Calculated properties

r²SCAN+D3(BJ) predicts that S1 Se1 Si1 (C2/m, No. 12) (at 4 GPa) has a lowest ω_opt(Γ) (< 0 if imaginary) of 97.38 1/cm.
r2SCAN gives Bi2 Cu2 Zr1 (P3̄m1, No. 164) a lowest ω_opt(Γ) (< 0 if imaginary) of 57.34 1/cm.
HSE06 predicts that Ca1 O2 Sr1 (P4/mmm, No. 123) has a lowest ω_opt(Γ) (< 0 if imaginary) of 149.0 1/cm.
GFN1-xTB (tight binding) predicts that GaP (gallium monophosphide) (P6₃/mmc, No. 194) (at 2 GPa) has a lowest ω_opt(Γ) (< 0 if imaginary) of 41.64 1/cm.
PBEsol predicts that B1 Ni1 Ti1 (Cmcm, No. 63) has a lowest ω_opt(Γ) (< 0 if imaginary) of 193.0 1/cm, a λe-ph of 0.299 and an average distance an electron travels between collisions at 300 K of 6.411 nm.
r2SCAN predicts that Al1 Mn1 Te1 (F4̄3m, No. 216) (remark: not the ground state) has a lowest ω_opt(Γ) (< 0 if imaginary) of -71.18 1/cm.
PBEsol gives Mg2 O1 S3 Sn1 (Cm, No. 8) (+3.6% shear strain between [001] and [010]) a lowest ω_opt(Γ) (< 0 if imaginary) of 73.46 1/cm.
r2SCAN predicts that Be2 C3 (Pnnm, No. 58) (+2.4% uniaxial strain along [010]) has a lowest ω_opt(Γ) (< 0 if imaginary) of 259.9 1/cm, a relative permittivity εr (electronic contribution, averaged over directions) of 6.895 and a mean long-wavelength refractive index of 2.626.